First-principles data

When CdGa2Te4 [I-4, #82] (temperature: 300) is calculated with Boltzmann equation in PET-MAD, on a structure that the potential relaxed and DFT didn't, the Tr(κ_L)/3 at room temperature (BTE, ML interatomic potential) is 3.65 W/m·K, the largest eigenvalue of the κ_l tensor at room temperature (MLIP + BTE) is 4.13 W/m·K, the smallest principal value of the MLIP-based BTE lattice thermal conductivity tensor at room temperature is 3.41 W/m·K, the lattice thermal conductivity anisotropy ratio κ_max/κ_min at room temperature (BTE, machine-learned potential) is 1.21, the direction-averaged LTC in the isotopically pure limit at room temperature (MLP-based phonon BTE) is 3.71 W/m·K and the avg. phonon linewidth/frequency (300 K, BTE, ML potential) is 0.98 %.
Measurements on LaRhO3 (Pnma) find a thermal conductivity of 1.5 W/(m K) (GdFeO3 type, polycrystal, 300 K). We ran Boltzmann equation in PET-MAD, on a structure that the potential relaxed and DFT didn't on LaRhO3 [Pnma, #62] (temperature: 300) and found that its Tr(κ_L)/3 at room temperature (BTE, ML interatomic potential) is 4.06 W/m·K, its largest eigenvalue of the κ_l tensor at room temperature (MLIP + BTE) is 4.38 W/m·K, its smallest principal value of the MLIP-based BTE lattice thermal conductivity tensor at room temperature is 3.65 W/m·K, its lattice thermal conductivity anisotropy ratio κ_max/κ_min at room temperature (BTE, machine-learned potential) is 1.20, its direction-averaged LTC in the isotopically pure limit at room temperature (MLP-based phonon BTE) is 4.06 W/m·K and its avg. phonon linewidth/frequency (300 K, BTE, ML potential) is 3.19 %.
We ran Boltzmann equation in PET-MAD, on a structure that the potential relaxed and DFT didn't on AlSiSe3 [P-31m, #162] (temperature: 300, grain: 20) and found that its Tr(κ_L)/3 at room temperature (BTE, ML interatomic potential) is 6.89 W/m·K, its largest eigenvalue of the κ_l tensor at room temperature (MLIP + BTE) is 9.71 W/m·K, its smallest principal value of the MLIP-based BTE lattice thermal conductivity tensor at room temperature is 1.25 W/m·K, its lattice thermal conductivity anisotropy ratio κ_max/κ_min at room temperature (BTE, machine-learned potential) is 7.76, its direction-averaged LTC in the isotopically pure limit at room temperature (MLP-based phonon BTE) is 7.05 W/m·K and its avg. phonon linewidth/frequency (300 K, BTE, ML potential) is 2.08 %.
When Sc3AlO6 [R-3, #148] (temperature: 300) is calculated with Boltzmann equation in PET-MAD, on a structure that the potential relaxed and DFT didn't, the Tr(κ_L)/3 at room temperature (BTE, ML interatomic potential) is 16.02 W/m·K, the largest eigenvalue of the κ_l tensor at room temperature (MLIP + BTE) is 16.65 W/m·K, the smallest principal value of the MLIP-based BTE lattice thermal conductivity tensor at room temperature is 14.77 W/m·K, the lattice thermal conductivity anisotropy ratio κ_max/κ_min at room temperature (BTE, machine-learned potential) is 1.13, the direction-averaged LTC in the isotopically pure limit at room temperature (MLP-based phonon BTE) is 16.03 W/m·K and the avg. phonon linewidth/frequency (300 K, BTE, ML potential) is 1.17 %.
We ran Boltzmann equation in PET-MAD, on a structure that the potential relaxed and DFT didn't on TiSn2O6 [P42/mnm, #136] (temperature: 300) and found that its Tr(κ_L)/3 at room temperature (BTE, ML interatomic potential) is 19.14 W/m·K, its largest eigenvalue of the κ_l tensor at room temperature (MLIP + BTE) is 20.16 W/m·K, its smallest principal value of the MLIP-based BTE lattice thermal conductivity tensor at room temperature is 18.62 W/m·K, its lattice thermal conductivity anisotropy ratio κ_max/κ_min at room temperature (BTE, machine-learned potential) is 1.08, its direction-averaged LTC in the isotopically pure limit at room temperature (MLP-based phonon BTE) is 19.65 W/m·K and its avg. phonon linewidth/frequency (300 K, BTE, ML potential) is 1.34 %.
When CaS [F-43m] (temperature: 300) is calculated with Boltzmann equation in PET-MAD, on a structure that the potential relaxed and DFT didn't, the Tr(κ_L)/3 at room temperature (BTE, ML interatomic potential) is 22.18 W/m·K, the largest eigenvalue of the κ_l tensor at room temperature (MLIP + BTE) is 22.18 W/m·K, the smallest principal value of the MLIP-based BTE lattice thermal conductivity tensor at room temperature is 22.18 W/m·K, the lattice thermal conductivity anisotropy ratio κ_max/κ_min at room temperature (BTE, machine-learned potential) is 1.00, the direction-averaged LTC in the isotopically pure limit at room temperature (MLP-based phonon BTE) is 22.64 W/m·K and the avg. phonon linewidth/frequency (300 K, BTE, ML potential) is 0.83 %.
When CdTe (F-43m) is measured, the thermal conductivity is 6.28 W/(m K). When CdTe [F-43m] (temperature: 300) is calculated with Boltzmann equation in PET-MAD, on a structure that the potential relaxed and DFT didn't, the Tr(κ_L)/3 at room temperature (BTE, ML interatomic potential) is 5.75 W/m·K, the largest eigenvalue of the κ_l tensor at room temperature (MLIP + BTE) is 5.75 W/m·K, the smallest principal value of the MLIP-based BTE lattice thermal conductivity tensor at room temperature is 5.75 W/m·K, the direction-averaged LTC in the isotopically pure limit at room temperature (MLP-based phonon BTE) is 5.86 W/m·K, the avg. phonon linewidth/frequency (300 K, BTE, ML potential) is 3.11 % and the coherence (tunnelling) conductivity normalised to total κ_L at room temperature (BTE, MLIP force constants) is 2.09 %.
As measured, Ga2O3 (β, C2/m) has a thermal conductivity of 21 W/(m K). We ran Boltzmann equation in PET-MAD, on a structure that the potential relaxed and DFT didn't on Ga2O3 [C2/m, #12] (temperature: 300) and found that its Tr(κ_L)/3 at room temperature (BTE, ML interatomic potential) is 15.96 W/m·K, its largest eigenvalue of the κ_l tensor at room temperature (MLIP + BTE) is 20.54 W/m·K, its smallest principal value of the MLIP-based BTE lattice thermal conductivity tensor at room temperature is 10.98 W/m·K, its lattice thermal conductivity anisotropy ratio κ_max/κ_min at room temperature (BTE, machine-learned potential) is 1.87, its direction-averaged LTC in the isotopically pure limit at room temperature (MLP-based phonon BTE) is 16.12 W/m·K and its avg. phonon linewidth/frequency (300 K, BTE, ML potential) is 1.44 %.